{"compound": "amorphous phase of La₂Si₂O₇", "system": "reaction Si-O + HF → Si-F + H-O of one molecule with one Si-O bond, at a representative 1.61 Å Si–O bond, attacked Si coordinated by 4 O, leaving O by 1 Si and 3 La at 94°, 96° and 145° to the bond", "method": "PBE0-D3(BJ) on r²SCAN+rVV10 geometries", "remark": "the same calculation in r2SCAN+rVV10 missed its lab check on reaction energies; a learned potential made the glass; other bonds change too; the search is unsure in glasses with a metal; the attacked bond doesn't fully break", "overall reaction energy from the free gas molecule and guest-free glass to the product (negative if downhill) [eV]": 0.63}
{"compound": "iridium oxide", "space_group": "P4₂/mnm", "system": "vacancy-assisted Pd migration, substitutional on the Ir site, paired with V_Ir", "method": "PBEsol on r²SCAN geometries", "remark": "the same calculation in r2SCAN missed its lab check; a structure wasn't relaxed in its final electronic state", "activation energy for diffusion with a frozen-in vacancy concentration [eV]": 4.37}
{"compound": "beta-Ga2O3", "space_group": "C2/m", "system": "C on O's site next to Ge on Ga's site, in its lowest form at each charge", "method": "DFT (r2SCAN)", "remark": "not checked against measurements", "relaxation volume of the defect with charge -1, electron chemical potential at the VBM [Å^3]": 8.0, "trace of the relaxation volume tensor for q = -1, EF at the CBM [Å^3]": 0.8, "dΔE_f/dε for (001) in-plane biaxial strain (positive in tension), q = -1, εF = 0 at the VBM [meV/%]": -144, "strain coefficient of the formation energy for uniaxial stress along [100], tension positive, charge state q = -1, EF = VBM [meV/%]": -65}
{"compound": "Si(110):H with a single H on every topmost Si atom", "system": "F atom (in F2HN, which has no bond to the surface; bonded to N; one of 2 alike) of reacted NF3 (split into F2HN (with H from the slab, with no bond to the surface) and F (on Si)), θ = 0.80 nm⁻²", "method": "r²SCAN+rVV10", "remark": "other products may be lower", "r(F-N) [angstrom]": 1.41, "height relative to the topmost heavy atom of the surface before adsorption [angstrom]": 3.2}
{"compound": "amorphous multicomponent oxide with In, Ga and Zn cations in a mole ratio of 3:2:1", "system": "O atom (bonded to 1 In and 2 Ga; 3.73 Å from the defect) at an O vacancy holding one H (charge -1; as H on metal; the missing O was bonded to 1 In, 1 Ga and 1 Zn; nearest metals In at 1.9 Å, Ga at 2.0 Å, Zn at 2.4 Å, In at 2.5 Å and Ga at 3.0 Å)", "method": "HSE06 on r²SCAN geometries", "remark": "such values missed their lab check; a learned potential made the glass; it may ionize in a larger cell; metals trap two of the electrons, and in HSE06 such forms are almost never as stable as charge +1; includes a lasting rearrangement of the glass", "¹⁷O QCC (C_Q) [MHz]": 5.44}
{"compound": "2H-MoS2", "space_group": "P63/mmc", "system": "C on S's site next to C on S's site, 2H polytype, at the measured lattice, charge -1, D3h symmetry, local vibrational mode: the 3rd highest of 5, shared by the defect's C and C, 2-fold degenerate", "method": "RPBE", "vibrational frequency in the harmonic approximation [1/cm]": 631}
{"compound": "pristine Cu(111)", "system": "band of the Ru-O stretch of O bonded to Ru (one mode per cell) at the reacting site after the step RuO4 → RuO3* + O*, slab model with a cell area of 0.9 nm²", "method": "DFT-PBEsol", "remark": "such values missed their lab check in r2SCAN+rVV10; the product may have lower forms", "vibrational frequency in the harmonic approximation [1/cm]": 947}
{"compound": "hydroxylated (111) surface of bixbyite-type In₂O₃ with a bridging OH coverage of 3.4 nm⁻²", "system": "surface In atom (bonded to 5 O, and to Cl of the adsorbate; 1.3 Å below the adsorbate-free surface's top heavy atom) beside reacted HCl (split into Cl (on In) and H (on O)), θ = 0.56 nm⁻²", "method": "r²SCAN ΔSCF on r²SCAN+rVV10 geometries", "remark": "its lab check passed, but had no case like this; its calibration, in a metal, may not carry over; other products may be lower", "In 3d5/2 binding energy (referenced to the vacuum level of the adsorbate-free surface, calibrated to one measured line) [eV]": 448.80}
{"compound": "otherwise clean GaAs(110) under +1.5% in-plane strain", "system": "reaction H* + H* → H2(g) (recombinative desorption) at two bonded surface atoms (Ga-H and As-H), 1.39 nm² simulation cell", "method": "HSE06-D3(BJ)//r²SCAN+rVV10", "remark": "not checked against measurements", "reaction energy with products at infinite separation [eV]": 0.24, "E_rxn, adsorbed final state, no desorption [eV]": 0.13, "E_des (product) [eV]": 0.11}
{"compound": "amorphous In-Ga-Zn oxide (In:Ga:Zn = 3:1:2)", "system": "O atom (bonded to 3 In and 1 Ga; 3.76 Å from the defect) at interstitial H (charge -1; as a hydroxyl; nearest metals Zn at 2.6 Å, In at 2.8 Å, Ga at 2.8 Å, In at 2.8 Å and Zn at 2.9 Å)", "method": "DFT (r2SCAN)", "remark": "not checked against measurements; a learned potential made the glass; it may ionize in a larger cell; metals trap two of the electrons, and in HSE06 such forms are almost never as stable as charge +1; without the cell's charged background, about 0.2 eV higher per unit of positive charge; with the core hole its sign may differ", "initial-state contribution to the O 1s binding energy shift from the average over O atoms in the defect-free film [eV]": 0.70, "O 1s binding energy shift without final-state effects, relative to the same atom in the absence of the defect [eV]": -0.10}
{"compound": "SiO2 on Si0.5Ge0.5(001) strained to Si", "system": "Si dangling bond (backed by two Si and one Ge, a model of the Pb1 centre) near the interface, 1.0 Å into the Si0.5Ge0.5 from interface 1, total charge 0, reaction: Si• + NH3 → Si-NH2 + H", "method": "HISS + transition-state theory with a kT/h prefactor", "remark": "one path at one site in one model; the bonds that change differ from those named; the released atom ends up bonded, not free; not checked against measurements", "log₁₀ of the forward reaction rate (s⁻¹) including zero-point energy at 125 °C": -8.3, "log₁₀ of the forward reaction rate (s⁻¹) including zero-point energy at 400 °C": 0.6}
{"compound": "oxygen vacancy near the a-ZrO₂/a-Al₂O₃ interface", "system": "in a-ZrO₂ 3.2 Å from interface 1, at a site bound to 3 Zr, Fermi energy at the a-ZrO₂ valence-band edge, against the isolated O₂ molecule", "method": "HISS", "remark": "one site in one model; not checked against measurements", "formation energy (q = +1) [eV]": 1.16, "formation energy (q = 0) [eV]": 6.17}
{"compound": "post-reactive complex in the gas-phase reaction of SiF₃OCH₃ with CH₃OH to give SiF₂(OCH₃)₂ and HF", "system": "total electron spin 0", "method": "PW6B95-D3(BJ)//ωB97X-D3(BJ)", "remark": "not checked against measurements", "relative enthalpy at 298 K (vs. separated reactants) [kJ mol⁻¹]": 3.8}
{"compound": "CH3CH(CH3)NCHCH3 adsorbed on Al-terminated Ni2Al3(10-11)", "method": "detailed balance with unit sticking on rev-vdW-DF2", "remark": "this method missed its lab check on binding energies", "log10 of the desorption rate constant in s⁻¹ at 200 °C": -4.5, "log10 of the desorption rate constant in s⁻¹ at 300 °C": -0.5, "log10 of the desorption rate constant in s⁻¹ at 400 °C": 2.3}
{"compound": "elementary step SiCl₃OC(CH₃)(CHC(CH₃)(O))* → SiCl₃* + acac* on Sc/Si-terminated ScSi(010), axis setting c < a < b", "system": "acac: acetylacetonate", "method": "harmonic transition-state theory on optB88-vdW//rev-vdW-DF2", "remark": "the same calculation in rev-vdW-DF2 missed its lab check on barriers; the path may rise further; it probably has a faster way to split; only an estimate, as no saddle converged", "base-10 logarithm of the per-site reverse rate constant in s⁻¹ at 300 °C and unit coverages": -4.6, "log10 of the fraction of gas-phase collisions with the surface that lead to reaction at 300 °C": 0.0}
{"compound": "substoichiometric polar Pca2_1 HfO₂ with uncompensated oxygen vacancies occupying 1.56% of the O sublattice", "system": "film normal (001), 0% biaxial strain, Hf₃₂O₆₃ supercell, collective polarization reversal through Pbcm (No. 57), oxygen crossing the cation planes", "method": "r²SCAN+rVV10", "mean anion displacement between the two polarization states, relative to the cations [angstrom]": 0.691, "effective charge per anion over the polarisation reversal path [e]": -2.05}